Crystal, System, Method, Remark, Electron potential energy in vacuum outside the positive polar surface minus that outside the negative one [eV]
"freestanding Hf0.5Zr0.5O2 membrane with (111) faces and 5 cation layers, derived from the polar oIII polymorph (Pca2_1)", "polar along c, Hf and Zr alternating plane by plane, 1 O²⁻ added at the positive end and 1 O²⁻ removed at the negative end of the polarization, per 45 Å² cell", r2SCAN on r2SCAN+rVV10 geometries, not checked against measurements, 0.28
"freestanding ZrO2 membrane with (011) faces and 8 cation layers, derived from the polar oIII polymorph (Pca2_1)", "polar axis [001], coverage of 4 H2O per 38 Å² on each face, with 1 H⁺ per 38 Å² shifted from the positive face to the negative face", LDA on r2SCAN+rVV10 geometries, not checked against measurements; some molecules are loosely bound and turn easily; sensitive to the arrangement of H, 1.21
a free-standing (0001) film of 6 cation layers cut from wurtzite (P63mc) GaN, "2×2 cell, with 2 × (OH⁻ added on the positive face and H⁺ added on the negative face) per 35 Å² cell", r2SCAN+rVV10, "not checked against measurements; unsure, as the film's gap is nearly or fully closed in r2SCAN+rVV10; sensitive to the arrangement of H", -3.01
freestanding ZnO thin film with (0001) orientation and 6 cation layers derived from the wurtzite structure (P63mc), clean surface, r2SCAN+rVV10, "not checked against measurements; the relaxation didn't fully converge; unsure, as the film's gap is nearly or fully closed in r2SCAN+rVV10; it may have no barrier to the lower form; only metastable", -3.80
"freestanding HfO2 membrane with (111) faces and 5 cation layers, derived from the polar oIII polymorph (Pca2_1)", "polar axis along c, each face with 1 × (2 N substituted for 3 O) per 45 Å² surface cell", r2SCAN on r2SCAN+rVV10 geometries, not checked against measurements, -1.49